DFT results

r2SCAN run on LaIrSi2 (R-3m) finished: number of electrons in occupied 3p states per Si atom = 2.7, occupied Si 3p band center relative to the Fermi level = -3.75 eV
r2SCAN run on Fe2CoPd3 (Cmmm) finished: average net Bader charge per Fe atom = 0.65 e, average net Bader charge per Co atom = 0.30 e, average net Bader charge per Pd atom = -0.53 e
r2SCAN run on RuMo2Se4 (P-1) finished: Vzz(Ru) = 3.96 ×10²¹ V/m², EFG asymmetry (Ru) = 0.93, Ru NQCC (absolute value) = 44.0 MHz, highest Ru NQR frequency = 11.8 MHz
r2SCAN+SOC run on MnScSe3 (R-3) finished: magnetocrystalline anisotropy constant = -0.38 MJ/m³, magnetocrystalline anisotropy energy = -0.27 meV per magnetic atom, net spin magnetization = 0.41 T
r2SCAN run on Mo2Pd3Pt (Pmm2) (remark: metallic, and in good metals electrons carry most of the heat) finished: B/G = 2.22, vl = 5.56 km/s, transverse sound velocity = 2.95 km/s, average speed of sound = 3.30 km/s, θ_Debye = 400 K, minimum phonon thermal conductivity = 1.1 W/m-K
r2SCAN run on Sr4MgTi3O12 (Im-3m) finished: EFG asymmetry (Ti) = 0.00, Ti NQCC (absolute value) = 34.3 MHz, highest Ti NQR frequency = 7.36 MHz
r2SCAN run on Sc3MgC4 (Immm) finished: number of electrons in occupied 3d states per Sc atom = 1.9, occupied Sc 3d band center relative to the Fermi level = -2.69 eV, number of electrons in occupied 2p states per C atom = 3.4, occupied C 2p band center relative to the Fermi level = -4.43 eV
r2SCAN+rVV10 run on Na2Y2UTe6 (C2/m) finished: nearest-neighbour bond length d(U–Te) = 3.07 angstrom, nearest-neighbour bond length d(Y–Te) = 3.08 angstrom, nearest-neighbour bond length d(Na–Te) = 3.20 angstrom
r2SCAN run on La10Ge3Sb3 (P-62m) finished: La 5d PDOS at EF (states/eV/La atom) = 0.89, La 4f PDOS at EF (states/eV/La atom) = 0.075, Ge 4s PDOS at EF (states/eV/Ge atom) = 0.010, Ge 4p PDOS at EF (states/eV/Ge atom) = 0.15, Sb 5s PDOS at EF (states/eV/Sb atom) = 0.010, Sb 5p PDOS at EF (states/eV/Sb atom) = 0.089
r2SCAN run on Ba2Zr6O13 (C2/m) finished: ratio of absorption cross-section to particle volume for a small sphere suspended in water at wavelengths of 400 to 700 nm = 4.9 μm²/μm³, ratio of absorption cross-section to particle volume for a small sphere suspended in water at wavelengths of 700 to 1350 nm = 14 μm²/μm³
r2SCAN+U run on Rb3BiPu2O9 (C2) finished: number of electrons in occupied 4p states per Rb atom = 5.9, centre of gravity of the occupied Rb 4p states with respect to the top of the valence band = -9.45 eV, number of electrons in occupied 6s states per Bi atom = 1.7, centre of gravity of the occupied Bi 6s states with respect to the top of the valence band = -8.12 eV, number of electrons in occupied 6p states per Bi atom = 1.4, centre of gravity of the occupied Bi 6p states with respect to the top of the valence band = -3.39 eV
HSE06 run on C22H20CdN6O10 (P-1) finished: calculated minimum direct band gap = 3.31 eV, bandgap calculated with spin–orbit coupling (SOC) = 3.27 eV